We ran PET-MAD-S 1.6 (machine-learned potential) on Zr2SiGe (P21/c) (2 + 2 superlattice) and found that its bulk modulus is 122 GPa.
We ran PET-MAD-S 1.6 (machine-learned potential) on ZrTiSi (P4/nmm) (1 + 1 superlattice) and found that its bulk modulus is 114 GPa.
When MoWB (molybdenum tungsten boride) (P4/nbm) (2:2 superlattice) is calculated with PET-OMAD-S (machine-learned potential), the bulk modulus is 295 GPa.
We ran SevenNet-l3i5 (machine-learned potential) on intermetallic HfTiFe8Zn2 (P-4m2) (1:1 superlattice) and found that its bulk modulus is 189 GPa.
When BaSrO2 (P-6m2) (3 + 3 superlattice) is calculated with HSE06, the bulk modulus is 81 GPa.
We ran PET-OMAD-S (machine-learned potential) on intermetallic Ir3Rh3Sn2 (R-3m) (1:1 superlattice) and found that its bulk modulus is 259 GPa.
When intermetallic RhAuCd2In2 (P4/mmm) (2:2 superlattice) is calculated with PET-MAD-S 1.6 (machine-learned potential), the bulk modulus is 76 GPa.
We ran PET-MAD-S 1.6 (machine-learned potential) on La2ZnCdSi2 (lanthanum zinc cadmium silicide) (Imm2) (1:1 superlattice) and found that its bulk modulus is 63 GPa.
When intermetallic MoV4 (I4/m) is calculated with MACE-MPA-0 (machine-learned potential), the bulk modulus is 202 GPa.
We ran SevenNet-l3i5 (machine-learned potential) on intermetallic Sc2NiPd (P4/mmm) (1:1 superlattice) and found that its bulk modulus is 103 GPa.
We ran MACE-MPA-0 (machine-learned potential) on CrFePt2 (Pmm2) (remark: not the ground state) and found that its bulk modulus is 181 GPa.
We ran PET-OMat-S (machine-learned potential) on intermetallic HfNiCuAl (P-3m1) and found that its bulk modulus is 139 GPa.